NaLaHf$_2$O$_6$ in I$\bar{4}$2m by PBE (remark: doubtful: it includes the strain energy of another functional's geometry) → energy of formation -3.23 eV/atom
K$_5$MnF$_9$ in Pmc2$_1$ by PBE+U → energy of formation -2.91 eV/atom
Hf$_3$ZrO$_8$ in I$\bar{4}$2m by PBEsol → energy of formation -3.62 eV/atom
AgCu$_2$Sn in R3m by r2SCAN+D3(BJ) (remark: doubtful: it includes the strain energy of another functional's geometry) → energy of formation 0.11 eV/atom
Cu2MgSnS4 in P-3m1 by PBE → energy of formation -0.39 eV/atom
TaSe$_2$ in C2/m by optB88-vdW → energy of formation -0.83 eV/atom
MnCuPtGa in F$\bar{4}$3m by PBE → energy of formation -0.31 eV/atom
Au$_2$NiIn in Pmmm by PBEsol → energy of formation -0.09 eV/atom
Al$_3$P$_2$As in Imm2 by PBE → energy of formation -0.62 eV/atom
Y2AsTe2S in P-3m1 by r2SCAN → energy of formation -1.05 eV/atom
AlInN$_2$ in P4/nmm by AM05 (remark: doubtful: it includes the strain energy of another functional's geometry) → energy of formation -0.47 eV/atom
4H-SiC, initial structure: P63mc, variant 2 by LDA (remark: doubtful: it includes the strain energy of another functional's geometry) → energy of formation -0.30 eV/atom; vs experimental value: formation enthalpy -66.6 kJ/mol (4H)
BaSrZrHfO6 in F-43m by MACE-MPA-0 (machine-learned potential) → energy of formation -3.44 eV/atom
KTlTe in Pnma by PBEsol → energy of formation -0.61 eV/atom
Li$_2$TeO$_3$ in Cc by LDA → energy of formation -1.86 eV/atom
TaVO$_5$ in Pm by PBE → energy of formation -2.49 eV/atom